Calculated properties

* isolated W adatom at the B-type step (triangular microfacet) on Os(0001): transition-state theory on RPBE with r²SCAN+rVV10's prefactor (remark: the same calculation in r2SCAN+rVV10 missed its lab check on barriers) terrace hopping rate per path at 25 °C 1.4 s⁻¹, terrace hopping rate per path at 100 °C 410 s⁻¹, terrace hopping rate per path at 250 °C 260000 s⁻¹, terrace hopping rate per path at 400 °C 9.5e+06 s⁻¹
* single Ru adatom at a square-microfaceted A step of Ru(0001) whose edge has Si in every third site: transition-state theory on r²SCAN+rVV10 with PBEsol's prefactor (remark: this method missed its lab check on barriers; functionals disagree on its spin; the slab's magnetism may be an artefact; the added element's arrangement is assumed) terrace hopping rate per path at 25 °C 4800 s⁻¹, terrace hopping rate per path at 100 °C 280000 s⁻¹, terrace hopping rate per path at 250 °C 3e+07 s⁻¹, terrace hopping rate per path at 400 °C 4e+08 s⁻¹
* isolated Sn adatom at the A step of stepped Pd(111) (square microfacet): transition-state theory on RPBE with PBEsol's prefactor (remark: the same calculation in r2SCAN+rVV10 missed its lab check on barriers; the slab's magnetism may be an artefact; only a scale, as the barrier is under 3 kT) terrace hopping rate per path at 250 °C 1.5e+11 s⁻¹, terrace hopping rate per path at 400 °C 2.6e+11 s⁻¹
* isolated Ni adatom at the B-type step (triangular microfacet) on Hf(0001): transition-state theory on RPBE with PBEsol's prefactor (remark: the same calculation in r2SCAN+rVV10 missed its lab check on barriers) terrace hopping rate per path at 25 °C 6.9e+08 s⁻¹, terrace hopping rate per path at 100 °C 3.7e+09 s⁻¹, terrace hopping rate per path at 250 °C 2.5e+10 s⁻¹, terrace hopping rate per path at 400 °C 7.1e+10 s⁻¹